Computed values

## non-crystalline Al$_{2}$O$_{3}$ layer over a non-crystalline In$_{3}$GaZn$_{2}$O$_{8}$ underlayer, Zn atom (bonded to 5 O at 1.95 to 2.22 Å; 2.0 Å into the amorphous In3GaZn2O8 from the interface) in a stack
HSE06 hybrid DFT results
remark: one small model of the interface
ground-state IAO charge of Zn: 1.52 e